Simulation summary

Within transition-state theory on r2SCAN+rVV10, dicarbonyl(cyclopentadienyl)cobalt adsorbed on a full inhibitor layer of acetic acid (bound by AcOH + OH* → C2H3O2* + H2O; 3.4 per nm²) on amorphous SiO2 with 4.1 OH per 100 Å² of surface (1.45 nm² cell, gas at 10 Pa) (remark: not checked against measurements; one patch of a glass that a learned potential made; the slab has a lower form; with estimated vibrations) is found to have a common logarithm of the fraction of sites occupied by the intact molecule at equilibrium at 250 °C, disregarding reactions of -7.4.
Within transition-state theory on optB88-vdW//r2SCAN+rVV10, RuO4 adsorbed on a full inhibitor layer of benzaldehyde (bound by benzaldehyde → benzaldehyde*; 2.2 per nm²) on bare TiN(100) (1.78 nm² cell, gas at 10 Pa) (remark: not checked against measurements; its electronic state is in doubt; with estimated vibrations) is found to have a common logarithm of the fraction of sites occupied by the intact molecule at equilibrium at 250 °C, disregarding reactions of 0.0.
Tetrakis(dimethylamido)hafnium adsorbed on a full inhibitor layer of benzotriazole (bound by benzotriazole + OH* → C6H4N3* + H2O; 4.2 per nm²) on amorphous HfO2 with 6.7 OH per 100 Å² of surface (1.19 nm² cell, gas at 10 Pa) was studied in transition-state theory on optB88-vdW//r2SCAN+rVV10 (remark: not checked against measurements; one patch of a glass that a learned potential made; with estimated vibrations), where its common logarithm of the fraction of sites occupied by the intact molecule at equilibrium at 250 °C, disregarding reactions equals -5.6.
Within transition-state theory on optB88-vdW//r2SCAN+rVV10, MoF6 adsorbed on a full inhibitor layer of aniline (bound by aniline → C6H6N* + ½ H2; 2.7 per nm²) on pristine W(110) (1.48 nm² cell, gas at 10 Pa) (remark: not checked against measurements; with estimated vibrations) is found to have a common logarithm of the fraction of sites occupied by the intact molecule at equilibrium at 400 °C, disregarding reactions of 0.0.